DFT results

Formula & Space group & Method & Result \\
\hline
LaKSiO4 & Pnma & r²SCAN & electron effective mass along b 6.9 m_0; conduction-band effective mass along c 7.8 m_0; conduction-band effective mass along a 28 m_0 \\
Cs3Ce2YSe6 & C2/m & r²SCAN+rVV10 & electron effective mass along b 0.80 m_0; effective electron mass along a* 0.80 m_0; conduction-band effective mass along c 0.82 m_0 \\